LAK predicts that magnesium cadmium zinc oxide (MgCd2ZnO4) in Pm, No. 6 has a theoretical bandgap of 1.15 eV. PET-MAD-S 1.6 (machine-learned potential) gives Hf3ZrN2 in Amm2 (+2.4% uniaxial strain along [001], other dimensions held) a strain energy of 8.695 meV/atom and a uniaxial stress (tension positive) of 7.127 GPa. PBE gives hexagonal Pr2O3 a mean density of states in a window of roughly ±0.2 eV centred on E_F of 1.853 states/eV per atom, a spin polarization near E_F of 100 % and a maximum local spin moment of 1.875 μB. LDA predicts that Mn2CoNi in Pmmm (remark: not the ground state; doubtful) has an average Fermi velocity of 2.123 10⁵ m/s.